We ran PBEsol on triclinic Ag₂LiInBr₂Cl₄ (space group P1) and found that its Debye temperature (elastic) is 144.1 K.
We ran HSE06 on Ir2ZnGa (space group P4/mmm) and found that its Debye temperature (elastic) is 372.6 K.
We ran HISS+SOC on HgBe2S2Se (space group R3m) and found that its Debye temperature (elastic) is 341.4 K.
We ran PET-OMat-S (machine-learned potential) on Sc8Si3C3 (space group C2) and found that its Debye temperature (elastic) is 484.2 K.
When TaRhCoZn (space group I-4m2) is calculated with HSE06, the Debye temperature (elastic) is 398.9 K.
We ran PBEsol on rhombohedral V₂PdN (space group R3m) and found that its Debye temperature (elastic) is 528.1 K.
We ran PET-OMAD-S (machine-learned potential) on In4AlAs2Sb3 (space group Imm2) and found that its Debye temperature (elastic) is 211.6 K.
When IrAl2 (space group Immm) is calculated with HSE06, the Debye temperature (elastic) is 505.1 K.